Calculated properties

compound; case; method; remark; result
amorphous gallium-zinc oxide (2:1 Ga:Zn); Ga atom (bonded to 4 O at 1.83 to 1.86 Å), quenched sample no. 6, free of defects; LAK on r2SCAN geometries; "such values missed their lab check; a learned potential made the glass"; ⁷¹Ga quadrupole coupling C_Q (eQV_zz/h) 18.1 MHz
amorphous indium-gallium oxide (1:5 In:Ga); "Ga atom (bonded to 4 O; 3.50 Å from the defect) at an O vacancy holding one H (charge -1; as H on metal; the missing O was bonded to 1 In and 2 Ga; nearest metals Ga at 1.3 Å, Ga at 2.0 Å, In at 2.2 Å, Ga at 3.5 Å and Ga at 3.6 Å)"; HSE06 on r2SCAN geometries; "such values missed their lab check; a learned potential made the glass; metals trap two of the electrons, and in HSE06 such forms are almost never as stable as charge +1"; ⁷¹Ga quadrupole coupling C_Q (eQV_zz/h) 27.5 MHz
amorphous gallium-zinc oxide (5:1 Ga:Zn); "Ga atom (with a share of the trapped electrons; neighbours O at 1.84, 1.86 and 1.89 Å; nearest metal Ga at 2.83 Å; 1.71 Å from the defect) at an O vacancy (charge 0; the missing O was bonded to 2 Ga and 1 Zn; nearest metals Zn at 1.6 Å, Ga at 1.7 Å, Ga at 1.7 Å, Ga at 3.2 Å and Ga at 3.7 Å)"; LAK on r2SCAN geometries; "such values missed their lab check; a learned potential made the glass"; "⁷¹Ga quadrupole coupling C_Q (eQV_zz/h) 19.9 MHz; quadrupole asymmetry parameter η 0.59"
amorphous indium-gallium oxide (1:2 In:Ga); "Ga atom (bonded to 4 O; to 5 O without the defect; 2.03 Å from the defect) at an O vacancy (charge +2; the missing O was bonded to 1 In and 2 Ga; nearest metals Ga at 2.0 Å, Ga at 2.1 Å, In at 2.2 Å, Ga at 3.3 Å and Ga at 3.5 Å)"; HSE06 on r2SCAN geometries; "such values missed their lab check; a learned potential made the glass"; ⁷¹Ga quadrupole coupling C_Q (eQV_zz/h) -11.5 MHz